[r2SCAN meta-GGA] Cs₂TlAl₃F₁₂ in No. 166: density of states effective mass for electrons = 6.1 m_e, conduction-band effective DOS at room temperature = 3.7e+20 per cm³, energy difference between the first and second conduction bands = 0.14 eV, mh = 13 m_e, m*_DOS,h = 20 m_e, 300 K effective density of valence-band states NV = 2.3e+21 per cm³
[r²SCAN+rVV10] K₄NiP₂S₈ in No. 2: density of states effective mass for electrons = 5.1 m_e, conduction-band effective DOS at room temperature = 2.9e+20 per cm³, energy difference between the first and second conduction bands = 0.96 eV, mh = 11 m_e, m*_DOS,h = 13 m_e, 300 K effective density of valence-band states NV = 1.1e+21 per cm³
[r²SCAN+U] Mg₃₀ZnCrO₃₂ in No. 123: density of states effective mass for electrons = 1.2 m_e, conduction-band effective DOS at room temperature = 3.3e+19 per cm³, energy separation to the next conduction band of the same spin = 0.21 eV, separation between Ec↑ and Ec↓ = 0.16 eV, mh = 40 m_e, m*_DOS,h = 7.8 m_e
[r²SCAN+rVV10] MoSe3SBr in P-1: density of states effective mass for electrons = 1.4 m_e, conduction-band effective DOS at room temperature = 4.3e+19 per cm³, energy difference between the first and second conduction bands = 0.47 eV, mh = 1.8 m_e, m*_DOS,h = 2.1 m_e, 300 K effective density of valence-band states NV = 7.7e+19 per cm³
[r2SCAN meta-GGA] SrCa₂ZnF₈ in No. 10: density of states effective mass for electrons = 0.62 m_e, conduction-band effective DOS at room temperature = 1.2e+19 per cm³, energy difference between the first and second conduction bands = 2.09 eV, mh = 29 m_e, m*_DOS,h = 19 m_e, 300 K effective density of valence-band states NV = 2.1e+21 per cm³
[r²SCAN+U] BaNi₂(PO₄)₂ in No. 148: density of states effective mass for electrons = 30 m_e, conduction-band effective DOS at room temperature = 4.2e+21 per cm³, energy separation to the next conduction band of the same spin = 0.00 eV, mh = 4.9 m_e, m*_DOS,h = 11 m_e, 300 K effective density of valence-band states NV = 8.6e+20 per cm³
[r2SCAN meta-GGA] KBe₂ScF₈ in No. 12: density of states effective mass for electrons = 23 m_e, conduction-band effective DOS at room temperature = 2.7e+21 per cm³, energy difference between the first and second conduction bands = 0.02 eV, mh = 23 m_e, m*_DOS,h = 25 m_e, 300 K effective density of valence-band states NV = 3.1e+21 per cm³
[r2SCAN meta-GGA] Hf2RuPdBi2 in I-42d: density of states effective mass for electrons = 0.14 m_e, conduction-band effective DOS at room temperature = 1.3e+18 per cm³, energy difference between the first and second conduction bands = 0.56 eV, mh = 0.45 m_e, m*_DOS,h = 1.1 m_e, 300 K effective density of valence-band states NV = 2.9e+19 per cm³
[r²SCAN+rVV10] CeYH₂Cl₄ in No. 187: density of states effective mass for electrons = 26 m_e, conduction-band effective DOS at room temperature = 3.4e+21 per cm³, energy separation to the next conduction band of the same spin = 0.00 eV, m*_DOS,h = 22 m_e, 300 K effective density of valence-band states NV = 2.5e+21 per cm³, splitting between the top valence band and the next same-spin band = 0.00 eV
[r²SCAN+rVV10] Cs₂BiGaBr₆ in No. 87: density of states effective mass for electrons = 0.42 m_e, conduction-band effective DOS at room temperature = 6.9e+18 per cm³, energy difference between the first and second conduction bands = 0.02 eV, mh = 0.099 m_e, m*_DOS,h = 0.091 m_e, 300 K effective density of valence-band states NV = 6.9e+17 per cm³
[r2SCAN meta-GGA] CsOsTeO6 in Imma: density of states effective mass for electrons = 1.1 m_e, conduction-band effective DOS at room temperature = 2.9e+19 per cm³, energy separation to the next conduction band of the same spin = 0.39 eV, mh = 4.2 m_e, m*_DOS,h = 7.6 m_e, 300 K effective density of valence-band states NV = 5.3e+20 per cm³
[r2SCAN meta-GGA] Fr₂BaNb₂O₇ in No. 12: density of states effective mass for electrons = 1.6 m_e, conduction-band effective DOS at room temperature = 5.1e+19 per cm³, energy difference between the first and second conduction bands = 0.07 eV, mh = 3.2 m_e, m*_DOS,h = 6.3 m_e, 300 K effective density of valence-band states NV = 3.9e+20 per cm³
[r²SCAN+U] CaFe₂O₄ in No. 141: density of states effective mass for electrons = 18 m_e, conduction-band effective DOS at room temperature = 1.9e+21 per cm³, energy separation to the next conduction band of the same spin = 0.00 eV, mh = 7.5 m_e, m*_DOS,h = 12 m_e, 300 K effective density of valence-band states NV = 1e+21 per cm³
[r²SCAN+rVV10] RbIBr4 in C2/c: density of states effective mass for electrons = 6.9 m_e, conduction-band effective DOS at room temperature = 4.5e+20 per cm³, energy difference between the first and second conduction bands = 0.00 eV, mh = 3.1 m_e, m*_DOS,h = 7.8 m_e, 300 K effective density of valence-band states NV = 5.5e+20 per cm³
[r²SCAN+rVV10] Rb₃GaSe₃ in No. 12: density of states effective mass for electrons = 0.29 m_e, conduction-band effective DOS at room temperature = 3.9e+18 per cm³, energy difference between the first and second conduction bands = 0.77 eV, mh = 3.6 m_e, m*_DOS,h = 3.1 m_e, 300 K effective density of valence-band states NV = 1.4e+20 per cm³
[r2SCAN meta-GGA] SrCoZr₂N₄ in No. 63: density of states effective mass for electrons = 2.5 m_e, conduction-band effective DOS at room temperature = 1e+20 per cm³, energy separation to the next conduction band of the same spin = 0.00 eV, mh = 2.8 m_e, m*_DOS,h = 6.3 m_e, 300 K effective density of valence-band states NV = 3.9e+20 per cm³
[r2SCAN meta-GGA] CdGaAsS in No. 160: density of states effective mass for electrons = 0.080 m_e, conduction-band effective DOS at room temperature = 5.6e+17 per cm³, energy difference between the first and second conduction bands = 1.09 eV, mh = 0.43 m_e, m*_DOS,h = 1.0 m_e, 300 K effective density of valence-band states NV = 2.6e+19 per cm³
[r2SCAN meta-GGA] Ba₂YNpO₆ in No. 12: density of states effective mass for electrons = 10 m_e, conduction-band effective DOS at room temperature = 8e+20 per cm³, energy separation to the next conduction band of the same spin = 0.00 eV, mh = 10 m_e, m*_DOS,h = 9.4 m_e, 300 K effective density of valence-band states NV = 7.2e+20 per cm³
[r²SCAN+rVV10] KMnSb in No. 129: density of states effective mass for electrons = 3.5 m_e, conduction-band effective DOS at room temperature = 1.6e+20 per cm³, energy separation to the next conduction band of the same spin = 0.00 eV, mh = 0.77 m_e, m*_DOS,h = 3.6 m_e, 300 K effective density of valence-band states NV = 1.7e+20 per cm³
[r2SCAN meta-GGA] AgPtTeO₆ in No. 15: density of states effective mass for electrons = 2.0 m_e, conduction-band effective DOS at room temperature = 7.1e+19 per cm³, energy separation to the next conduction band of the same spin = 2.31 eV, mh = 2.0 m_e, m*_DOS,h = 4.2 m_e, 300 K effective density of valence-band states NV = 2.1e+20 per cm³
[r²SCAN+rVV10] Tl₄HgBr₆ in No. 128: density of states effective mass for electrons = 0.82 m_e, conduction-band effective DOS at room temperature = 1.9e+19 per cm³, energy difference between the first and second conduction bands = 0.31 eV, mh = 0.69 m_e, m*_DOS,h = 0.70 m_e, 300 K effective density of valence-band states NV = 1.5e+19 per cm³
[r²SCAN+rVV10] C₉H₁₁Cl₃N₂O₃ in No. 2: density of states effective mass for electrons = 9.7 m_e, conduction-band effective DOS at room temperature = 7.5e+20 per cm³, energy difference between the first and second conduction bands = 0.05 eV, mh = 9.8 m_e, m*_DOS,h = 6.8 m_e, 300 K effective density of valence-band states NV = 4.5e+20 per cm³
[r²SCAN+rVV10] Fr₂ZrS₃ in No. 63: density of states effective mass for electrons = 2.0 m_e, conduction-band effective DOS at room temperature = 7.3e+19 per cm³, energy difference between the first and second conduction bands = 0.82 eV, mh = 0.82 m_e, m*_DOS,h = 2.2 m_e, 300 K effective density of valence-band states NV = 8.2e+19 per cm³
[r²SCAN+rVV10] C₇H₂₀ClO₂PSi₂ in No. 2: density of states effective mass for electrons = 0.73 m_e, conduction-band effective DOS at room temperature = 1.6e+19 per cm³, energy difference between the first and second conduction bands = 0.21 eV, mh = 7.0 m_e, m*_DOS,h = 9.4 m_e, 300 K effective density of valence-band states NV = 7.2e+20 per cm³
[r2SCAN meta-GGA] Np₂BrF₆ in No. 12: density of states effective mass for electrons = 7.1 m_e, conduction-band effective DOS at room temperature = 4.8e+20 per cm³, energy separation to the next conduction band of the same spin = 1.03 eV, separation between Ec↑ and Ec↓ = 2.08 eV, mh = 23 m_e, m*_DOS,h = 12 m_e
[r2SCAN meta-GGA] LiAuGa₂S₄ in No. 82: density of states effective mass for electrons = 0.22 m_e, conduction-band effective DOS at room temperature = 2.6e+18 per cm³, energy difference between the first and second conduction bands = 1.43 eV, mh = 2.4 m_e, m*_DOS,h = 6.3 m_e, 300 K effective density of valence-band states NV = 4e+20 per cm³
[r²SCAN+U] Mn(SO₄)F in No. 2: density of states effective mass for electrons = 6.5 m_e, conduction-band effective DOS at room temperature = 4.1e+20 per cm³, energy separation to the next conduction band of the same spin = 0.47 eV, separation between Ec↑ and Ec↓ = 2.32 eV, mh = 5.2 m_e, m*_DOS,h = 6.4 m_e
[r²SCAN+rVV10] C₁₀H₅F₃N₄S in No. 2: density of states effective mass for electrons = 5.4 m_e, conduction-band effective DOS at room temperature = 3.1e+20 per cm³, energy difference between the first and second conduction bands = 0.18 eV, mh = 3.8 m_e, m*_DOS,h = 4.6 m_e, 300 K effective density of valence-band states NV = 2.4e+20 per cm³
[r²SCAN+U] K₂Ni₂CoO₆ in No. 12: density of states effective mass for electrons = 11 m_e, conduction-band effective DOS at room temperature = 9.5e+20 per cm³, energy separation to the next conduction band of the same spin = 0.30 eV, mh = 2.8 m_e, m*_DOS,h = 3.5 m_e, 300 K effective density of valence-band states NV = 1.7e+20 per cm³
[r²SCAN+U+rVV10] Rb2FeSnBr6 in Immm: density of states effective mass for electrons = 1.6 m_e, conduction-band effective DOS at room temperature = 5.2e+19 per cm³, energy separation to the next conduction band of the same spin = 0.12 eV, mh = 0.95 m_e, m*_DOS,h = 1.9 m_e, 300 K effective density of valence-band states NV = 6.4e+19 per cm³
[r²SCAN+U] NaIn₂UBr₆ in No. 146: density of states effective mass for electrons = 2.1 m_e, conduction-band effective DOS at room temperature = 7.7e+19 per cm³, energy separation to the next conduction band of the same spin = 0.13 eV, separation between Ec↑ and Ec↓ = 0.11 eV, m*_DOS,h = 17 m_e, 300 K effective density of valence-band states NV = 1.7e+21 per cm³
[r²SCAN+U+rVV10] Rb2VBr6 in Immm: density of states effective mass for electrons = 1.2 m_e, conduction-band effective DOS at room temperature = 3.2e+19 per cm³, energy separation to the next conduction band of the same spin = 0.15 eV, separation between Ec↑ and Ec↓ = 0.96 eV, mh = 1.4 m_e, m*_DOS,h = 2.8 m_e